Computed values

* BaAg₂As₂ (barium silver arsenide) (#139), keeping the BaPd₂As₂ lattice: PBEsol density of states within about 0.2 eV of the Fermi level 0.340 states/eV per atom, Drude plasma energy (mean over directions) 3.176 eV, Drude plasma energy (in the basal plane) 2.986 eV, Drude plasma energy (along c) 3.525 eV, resistivity times mean free path, ρλ (mean over directions) 25.04 10⁻¹⁶ Ω m², resistivity times mean free path, ρλ (in the basal plane) 31.02 10⁻¹⁶ Ω m²
* osmium(IV) oxide (#136), at a pressure of 15 GPa: LDA density of states within about 0.2 eV of the Fermi level 0.422 states/eV per atom
* rock salt hafnium(IV) carbide, [001], [110] shear strain component = +1.5%: PBEsol density of states within about 0.2 eV of the Fermi level 0.145 states/eV per atom, Drude plasma energy (mean over directions) 3.605 eV, resistivity times mean free path, ρλ (mean over directions) 26.34 10⁻¹⁶ Ω m², energy relative to the unstrained cell 1.501 meV/atom, shear stress 2.621 GPa
* SrCd2Ga2 (I4/mmm): PBEsol density of states within about 0.2 eV of the Fermi level 0.349 states/eV per atom, shear modulus (Hill average) 31.81 GPa, Young's modulus (Hill average) 79.75 GPa, elastic constant C11 100.6 GPa, elastic constant C12 16.78 GPa, elastic constant C13 38.83 GPa
* Ba2N (R-3m), +1.2% biaxial strain in the (0001) plane: PBEsol density of states within about 0.2 eV of the Fermi level 0.657 states/eV per atom, mean Fermi velocity 2.771 10⁵ m/s, Drude plasma energy (mean over directions) 2.180 eV, Drude plasma energy (in the basal plane) 2.557 eV, Drude plasma energy (along c) 1.085 eV, resistivity times mean free path, ρλ (mean over directions) 30.67 10⁻¹⁶ Ω m²
* A15 V3Si (Pm-3n): WC density of states within about 0.2 eV of the Fermi level 1.509 states/eV per atom
* TiGa₃ intermetallic (#123): LAK density of states within about 0.2 eV of the Fermi level 0.577 states/eV per atom, mean Fermi velocity 5.112 10⁵ m/s
* columbium, -1.5% (001) biaxial strain: LDA density of states within about 0.2 eV of the Fermi level 1.439 states/eV per atom, mean Fermi velocity 5.817 10⁵ m/s, energy relative to the unstrained cell 5.584 meV/atom, mean in-plane stress, positive in tension -3.861 GPa
* beryllium (#194): r2SCAN density of states within about 0.2 eV of the Fermi level 0.056 states/eV per atom, Drude plasma energy (mean over directions) 5.907 eV, Drude plasma energy (in the basal plane) 6.348 eV, Drude plasma energy (along c) 4.905 eV, resistivity times mean free path, ρλ (mean over directions) 19.06 10⁻¹⁶ Ω m², resistivity times mean free path, ρλ (in the basal plane) 16.89 10⁻¹⁶ Ω m²
* yttrium monotelluride (#187): PBEsol density of states within about 0.2 eV of the Fermi level 1.320 states/eV per atom, mean Fermi velocity 2.726 10⁵ m/s, Drude plasma energy (mean over directions) 3.628 eV, Drude plasma energy (in the basal plane) 3.743 eV, Drude plasma energy (along c) 3.387 eV, resistivity times mean free path, ρλ (mean over directions) 12.89 10⁻¹⁶ Ω m²
* MoRuCo₂ intermetallic (#123): PBE density of states within about 0.2 eV of the Fermi level 0.891 states/eV per atom, mean Fermi velocity 3.155 10⁵ m/s
* α-ditantalum carbide (#164): PBEsol density of states within about 0.2 eV of the Fermi level 0.236 states/eV per atom, mean Fermi velocity 4.212 10⁵ m/s, Drude plasma energy (mean over directions) 3.554 eV, Drude plasma energy (in the basal plane) 3.476 eV, Drude plasma energy (along c) 3.705 eV, resistivity times mean free path, ρλ (mean over directions) 23.28 10⁻¹⁶ Ω m²
* AlB2-type lutetium diboride: PBE+SOC density of states within about 0.2 eV of the Fermi level 0.296 states/eV per atom, mean Fermi velocity 6.795 10⁵ m/s
* LaIr2Si2 (I4/mmm): LAK density of states within about 0.2 eV of the Fermi level 0.329 states/eV per atom
* Na₂Zn intermetallic (#140): optB88-vdW density of states within about 0.2 eV of the Fermi level 0.369 states/eV per atom, shear modulus (Hill average) 12.52 GPa, Young's modulus (Hill average) 31.51 GPa, elastic constant C11 32.45 GPa, elastic constant C12 17.14 GPa, elastic constant C13 11.97 GPa
* B2 RuHf: r2SCAN density of states within about 0.2 eV of the Fermi level 0.190 states/eV per atom, mean Fermi velocity 7.591 10⁵ m/s
* NaAu₂ intermetallic (#227): r2SCAN density of states within about 0.2 eV of the Fermi level 0.224 states/eV per atom
* NbRu₂Al intermetallic (#123): LDA density of states within about 0.2 eV of the Fermi level 0.307 states/eV per atom, mean Fermi velocity 4.665 10⁵ m/s
* NiWMoAl intermetallic (#216): LDA density of states within about 0.2 eV of the Fermi level 0.837 states/eV per atom, mean Fermi velocity 3.107 10⁵ m/s
* WMoCAl (#156), keeping the WMoCSi lattice: r2SCAN density of states within about 0.2 eV of the Fermi level 0.466 states/eV per atom, mean Fermi velocity 3.899 10⁵ m/s, Drude plasma energy (mean over directions) 4.215 eV, Drude plasma energy (in the basal plane) 4.704 eV, Drude plasma energy (along c) 3.008 eV, resistivity times mean free path, ρλ (mean over directions) 12.07 10⁻¹⁶ Ω m²
* AlB2-type tantalum diboride (#191), (11-20) biaxial strain, ε∥ = -3%, ε⊥ = 0: PBEsol density of states within about 0.2 eV of the Fermi level 0.291 states/eV per atom, mean Fermi velocity 9.493 10⁵ m/s, Drude plasma energy (mean over directions) 9.517 eV, resistivity times mean free path, ρλ (mean over directions) 5.692 10⁻¹⁶ Ω m², energy relative to the unstrained cell 42.20 meV/atom, mean in-plane stress, positive in tension -26.85 GPa
* TaHfC₂ (tantalum hafnium carbide) (#164): r2SCAN density of states within about 0.2 eV of the Fermi level 0.263 states/eV per atom, mean Fermi velocity 6.538 10⁵ m/s
* CaCu₂Sb₂ (calcium copper antimonide) (#164): rev-vdW-DF2 density of states within about 0.2 eV of the Fermi level 0.361 states/eV per atom
* full-Heusler SnPd₂Sc: LDA density of states within about 0.2 eV of the Fermi level 0.479 states/eV per atom, mean Fermi velocity 4.882 10⁵ m/s